Calculated properties

formula & space group & theory & G [GPa] & Young's modulus [GPa] \\
\hline
LiBaAlAs2 & Fddd & DFT (r2SCAN) & 26 & 64 \\
hexagonal Zr2B2Cl & P63/mmc, no. 194 & DFT (r2SCAN) & 61 & 158 \\
tetragonal BaCu2CdO4 & I-42m, no. 121 & DFT (PBEsol) & 45 & 121 \\
trigonal Li3YB2N4 & P-3m1, no. 164 & DFT (r2SCAN) & 36 & 97 \\
LaRu & Cmcm & DFT (r2SCAN) & 14 & 38 \\
trigonal LuZrBe2Si2 & P-3m1, no. 164 & DFT (r2SCAN) & 108 & 250 \\
lithiated spinel LiVO2 & - & DFT (r2SCAN) & 94 & 231 \\
Li32ScHf15N31 & Cm & DFT (r2SCAN) & 122 & 283 \\
rhombohedral SrCdHf2O6 & R-3, no. 148 & DFT (r2SCAN) & 50 & 133 \\
triclinic Ba4Ni3Cr(P2O7)4 & P1, no. 1 & r²SCAN+U & 26 & 67 \\
LuScPd2 & Fm-3m & DFT (r2SCAN) & 36 & 97 \\
tetragonal Ni2GaSi3 & P-4m2, no. 115 & DFT (r2SCAN) & 76 & 197 \\